First-principles data

Q: What does HISS give for the (101) surface of Y2Ti2O5S2 in I4/mmm (3.7 Å film)?
A: The electron affinity is 3.7 eV.